Calculated properties

r2SCAN meta-GGA run on Ag2CuAl (P3m1, #156), at 5 GPa finished: N(E) within ~0.2 eV of EF = 0.183 states/eV per atom
PBE+SOC run on ZrCuSiAs (P4/nmm, #129), +2% biaxial strain in the (001) plane finished: N(E) within ~0.2 eV of EF = 0.176 states/eV per atom
DFT (PBE) run on Ta2PdS6, two-dimensional crystal finished: N(E) within ~0.2 eV of EF = 0.128 states/eV per atom
DFT (PBE) run on ScTi3N4 (Pm-3m, #221) finished: N(E) within ~0.2 eV of EF = 0.390 states/eV per atom
DFT (PBE) run on HfTaSe4, sheet, +2% uniaxial strain in its plane, at right angles to a shortest lattice vector finished: N(E) within ~0.2 eV of EF = 0.379 states/eV per atom, energy relative to the unstrained structure = 3.357 meV atom⁻¹, 2D uniaxial stress σ (positive in tension) = 1.411 N/m
r2SCAN meta-GGA run on ordered Ge0.5SiSn0.5C (Imm2, #44), at 6 GPa finished: N(E) within ~0.2 eV of EF = 0.226 states/eV per atom
DFT (PBE) run on Zr3O (P6322) finished: N(E) within ~0.2 eV of EF = 0.713 states/eV per atom
DFT-LDA run on CoPt2Ni (P3m1, #156) finished: N(E) within ~0.2 eV of EF = 1.226 states/eV per atom, avg. Fermi velocity vF = 3.087 10⁵ m/s, spin polarization near the Fermi level = -65.59 %, highest spin magnetic moment among all atomic sites = 1.915 μ_B
r2SCAN meta-GGA run on KHgCl3 (Pm-3m, #221), at 1 GPa finished: N(E) within ~0.2 eV of EF = 0.036 states/eV per atom
PBE+SOC run on MoReS2Se2, two-dimensional crystal, +3% uniaxial strain in its plane, at right angles to a shortest lattice vector finished: N(E) within ~0.2 eV of EF = 0.477 states/eV per atom
PW91 run on anti-CdI2-type Ta2C, +2% biaxial strain in the (0001) plane finished: N(E) within ~0.2 eV of EF = 0.257 states/eV per atom, avg. Fermi velocity vF = 3.970 10⁵ m/s, energy relative to the unstrained structure = 18.18 meV atom⁻¹, direction-averaged in-plane stress σip (positive for tension) = 10.01 GPa
DFT (PBEsol) run on InBP2 (R3m, #160) finished: N(E) within ~0.2 eV of EF = 0.099 states/eV per atom
PBEsol+D3(BJ) run on Heusler AuCuZn2, +2% uniaxial strain along [111], other dimensions held finished: N(E) within ~0.2 eV of EF = 0.249 states/eV per atom, avg. Fermi velocity vF = 13.46 10⁵ m/s
r2SCAN meta-GGA run on TiSiTe, sheet, on the lattice of ZrSiTe finished: N(E) within ~0.2 eV of EF = 0.356 states/eV per atom
DFT (PBEsol) run on NaTl-type LiCd finished: N(E) within ~0.2 eV of EF = 0.326 states/eV per atom, avg. Fermi velocity vF = 10.35 10⁵ m/s
DFT (PBE) run on ordered Sn0.375Si0.625 (R3m, #160) (remark: doubtful) finished: N(E) within ~0.2 eV of EF = 0.023 states/eV per atom